| formula | space group | functional | formation energy [eV/atom] |
|---|---|---|---|
| Ba2SnSb2 | Immm | r²SCAN+rVV10 | -1.0 |
| Rb3Ho3ThTe8 | R-3m | r²SCAN+rVV10 | -1.6 |